According to PET-OMAD-S (machine-learned potential), Ti [P6/mmm] (+1% biaxial strain in the (10-10) plane) has an E_strained − E_unstrained of 1.980 meV/atom and an average in-plane stress (σxx + σyy)/2 (tensile > 0) of 1.873 GPa.
According to Tersoff (force field), 2H-SiC [P63mc] (+1.6% biaxial strain in the (10-10) plane) has an E_strained − E_unstrained of 8.604 meV/atom and an average in-plane stress (σxx + σyy)/2 (tensile > 0) of 8.568 GPa.
According to LDA, tetragonal ordered Zn0.5Hg0.5Te [P-4m2, #115] (ε_biax = +1% in the (001) plane) has an E_strained − E_unstrained of 0.942 meV/atom and an average in-plane stress (σxx + σyy)/2 (tensile > 0) of 0.492 GPa.
According to MACE-MPA-0 (machine-learned potential), wurtzite GaP [P6_3mc, #186] (-1.6% uniaxial strain parallel to [0001]) has an E_strained − E_unstrained of 2.891 meV/atom and a uniaxial stress (+ tensile, − compressive) of -2.760 GPa.
According to PBE, CdZnW2O8 [P2] (+2.4% uniaxial strain along [100]) has an E_strained − E_unstrained of 2.685 meV/atom and a uniaxial stress (+ tensile, − compressive) of 2.982 GPa.
At the PBE level, a 2D sheet of SnPt4Se10 (+1% equibiaxial in-plane strain) shows an E_strained − E_unstrained of 2.296 meV/atom and an average in-plane stress (tensile positive) of 0.874 N/m.
According to GFN1-xTB (tight binding), trigonal In5AlN6 [P3m1, #156] (ε_biax = +1.5% in the (0001) plane) has an E_strained − E_unstrained of 3.048 meV/atom and an average in-plane stress (σxx + σyy)/2 (tensile > 0) of 1.933 GPa.
According to PBEsol, monoclinic ScCu3In2O6 [C2/m, #12] (ε_biax = +1.6% in the (001) plane) has an E_strained − E_unstrained of 3.450 meV/atom and an average in-plane stress (σxx + σyy)/2 (tensile > 0) of 2.787 GPa.
At the PBEsol level, hexagonal Co6ZrSiGe5 [P6mm, #183] (ε_biax = -3% in the (0001) plane) shows an E_strained − E_unstrained of 29.91 meV/atom and an average in-plane stress (σxx + σyy)/2 (tensile > 0) of -13.32 GPa.
At the rigid-ion Morse (force field) level, Ba2ZrTiO6 [Amm2] (+3.38% shear strain between [010] and [100]) (remark: doubtful) shows an E_strained − E_unstrained of 5.016 meV/atom and a shear stress τ of 3.430 GPa.
At the PBEsol level, cubic Hf4Co7Ge6 [Im-3m, #229] (ε_biax = -1.2% in the (110) plane) shows an E_strained − E_unstrained of 5.005 meV/atom and an average in-plane stress (σxx + σyy)/2 (tensile > 0) of -4.995 GPa.
According to PET-OMat-S+D3(BJ) (machine-learned potential), trigonal TaMo3S5Se3 [P3m1, #156] (ε_biax = +2% in the (0001) plane) has an E_strained − E_unstrained of 11.15 meV/atom and an average in-plane stress (σxx + σyy)/2 (tensile > 0) of 4.728 GPa.
According to PBEsol, LaTa3O9 [C2/m] (-1.6% uniaxial strain along [001]) has an E_strained − E_unstrained of 2.056 meV/atom and a uniaxial stress (+ tensile, − compressive) of -2.730 GPa.
At the PET-OMat-S (machine-learned potential) level, rhombohedral Fe3GaBi [R-3m, #166] (ε_biax = +0.8% in the (0001) plane) shows an E_strained − E_unstrained of 1.158 meV/atom and an average in-plane stress (σxx + σyy)/2 (tensile > 0) of 1.439 GPa.
At the PET-OMat-S (machine-learned potential) level, monoclinic ordered Hf0.4Zr0.6N [C2/m, #12] (ε_biax = +2.4% in the (010) plane) shows an E_strained − E_unstrained of 17.96 meV/atom and an average in-plane stress (σxx + σyy)/2 (tensile > 0) of 9.998 GPa.
According to PET-OMat-S+D3(BJ) (machine-learned potential), orthorhombic Rb2SnO2 [P2_12_12_1, #19] (ε_biax = -1.5% in the (001) plane) has an E_strained − E_unstrained of 2.013 meV/atom and an average in-plane stress (σxx + σyy)/2 (tensile > 0) of -0.912 GPa.
At the MACE-MPA-0+D3(BJ) (machine-learned potential) level, tetragonal Sr6PbSnO2 [P4/mmm, #123] (-2% uniaxial strain parallel to [100]) shows an E_strained − E_unstrained of 2.866 meV/atom and a uniaxial stress (+ tensile, − compressive) of -1.752 GPa.
At the PET-OMat-S+D3(BJ) (machine-learned potential) level, tetragonal Hf2TiSiO8 [I-4m2, #119] (+2% biaxial strain parallel to (001), zero out-of-plane strain) shows an E_strained − E_unstrained of 12.75 meV/atom and an average in-plane stress (σxx + σyy)/2 (tensile > 0) of 8.398 GPa.
According to MACE-MPA-0 (machine-learned potential), monoclinic TiTaVSi6 [P2, #3] (-3% biaxial strain parallel to (001), zero out-of-plane strain) has an E_strained − E_unstrained of 45.62 meV/atom and an average in-plane stress (σxx + σyy)/2 (tensile > 0) of -19.00 GPa.
According to SevenNet-l3i5 (machine-learned potential), cubic Li2AuSn [F-43m, #216] (ε_biax = +2.4% in the (111) plane) has an E_strained − E_unstrained of 5.390 meV/atom and an average in-plane stress (σxx + σyy)/2 (tensile > 0) of 1.995 GPa.
According to PBE, trigonal ordered Ge0.75Si0.25 [P3m1, #156] (-2.4% uniaxial strain parallel to [1-100]) has an E_strained − E_unstrained of 5.364 meV/atom and a uniaxial stress (+ tensile, − compressive) of -3.092 GPa.
According to MACE-MPA-0 (machine-learned potential), orthorhombic ordered W0.75Mo0.25O3 [Pmm2, #25] (ε_biax = -0.8% in the (001) plane) has an E_strained − E_unstrained of 2.431 meV/atom and an average in-plane stress (σxx + σyy)/2 (tensile > 0) of -3.345 GPa.
At the MACE-MPA-0 (machine-learned potential) level, rhombohedral ZrTa3AlC5 [R3m, #160] (-2.25% uniaxial strain parallel to [0001]) shows an E_strained − E_unstrained of 8.170 meV/atom and a uniaxial stress (+ tensile, − compressive) of -10.16 GPa.
According to CHGNet 0.3.0+D3(BJ) (machine-learned potential), alpha-LiAlO2 (ε = +2.4% along [1-100], all other strain components zero) has an E_strained − E_unstrained of 5.132 meV/atom and a uniaxial stress (+ tensile, − compressive) of 8.409 GPa.